compound	system	functional	remark	result
free-standing wurtzite (P6_3mc) AlN(0001) slab with 7 cation layers	2×2 cell, with 3 × (OH⁻ added on the positive face and H⁺ added on the negative face), doped with 1 Ga for Al per 33 Å² cell, dopants in the outermost cation layer at the polarization's negative face	r²SCAN+rVV10	not checked against measurements	solution energy (taking up wurtzite GaN and giving off wurtzite AlN) -0.025 eV per Ga
slab model of the orthorhombic Pca21 ZrO₂ (100) surface (free-standing, 6 cation layers)	polar axis c, 1×2 cell, bare, doped with 2 Ga for Zr and 1 O vacancy per 51 Å² cell, dopants in the second cation layer	one-shot HSE06 on r²SCAN+rVV10 orbitals and geometries	not checked against measurements; includes the doped film's leaving its phase	energy of solution per Ga ion, β-Ga₂O₃ taken up, monoclinic ZrO₂ given off 0.263 eV per Ga